a collision-limit estimate on PBE0-D3(BJ) run on the gas-phase reaction IrCp(CO)(NMe3) → IrCp(CO) + NMe3 (remark: not checked against measurements; a ground state's spin is unsure) finished: log₁₀ of the upper-bound high-pressure-limit rate coefficient in s⁻¹ at 200 °C = 2.6, log₁₀ of the upper-bound high-pressure-limit rate coefficient in s⁻¹ at 300 °C = 5.6, log₁₀ of the upper-bound high-pressure-limit rate coefficient in s⁻¹ at 400 °C = 7.6
HSE06 ΔSCF on r2SCAN+rVV10 geometries run on silicon (100) surface in the 2×1 reconstruction with one fluorine atom bonded to each dimer atom, Ga atom (in C2H6Ga; bonded to 2 C, and to Si of the surface) of reacted GaMe3 (split into C2H6Ga (on Si) and CH3 (on Si)), coverage 0.85 per nm² (remark: not checked against measurements; other products may be lower) finished: ΔBE(Ga 2p3/2) relative to Ga bonded to 3 C in GaMe3(g) = -0.30 eV
binary-encounter-Bethe (BEB) theory on Hartree-Fock orbitals with an ωB97M-V threshold run on gaseous IrClBr, name: bromochloroiridium (remark: not checked against measurements; Hartree-Fock's electronic state may differ from DFT's) finished: total ionisation cross section σ_ion for 70 eV electrons = 11.5 Å², total ionisation cross section σ_ion for 100 eV electrons = 11.1 Å², total ionisation cross section σ_ion for 200 eV electrons = 8.75 Å², total ionisation cross section σ_ion for 500 eV electrons = 5.11 Å², total ionisation cross section σ_ion for 1000 eV electrons = 3.10 Å²
r2SCAN+rVV10 run on Ti(OMe)4 adsorbed on amorphous HfO2 with 6.7 OH per nm², coverage 0.84 per nm², intact (remark: one small patch, and a learned potential made the glass; a bond of the surface opens) finished: E_def,surf = 2.73 eV, E_def(adsorbate) = 1.90 eV, E_int between the deformed adsorbate and surface = -7.21 eV, nonlocal vdW term of the adsorption energy = -0.89 eV
RPBE run on rocksalt titanium carbide, nickel-on-titanium substitution (remark: not checked against measurements) finished: diagonal component of the isotropic elastic dipole tensor, P11 = P22 = P33 (positive for lattice expansion) = -4.0 eV
optB88-vdW//rev-vdW-DF2 run on CHNH adsorbed on Si-terminated C54-TiSi2(111) (remark: the same calculation in rev-vdW-DF2 missed its lab check) finished: formation energy referenced to gas-phase CH4, NH3 and H2 = 0.97 eV
ωB97M-V/C-PCM//B3LYP-D4 run on formation of P(O)(OH)2(OGeH2OH) and SH(GeH3) from H3PO4 and S(GeH3)(GeH2OH) in aqueous solution, undissociated molecules at 1 mol/L in pure water, no explicit solvent (remark: checked against only a few measurements) finished: reaction Gibbs energy ΔrG at 25 °C = 3.2 kJ mol⁻¹
rev-vdW-DF2 run on atomic H adsorbed on Rh(111) precovered with 2.5 (EtCp) per nm², 1.57 nm² cell finished: shortest interfacial H–Rh bond, adsorbate H to surface Rh = 1.82 Å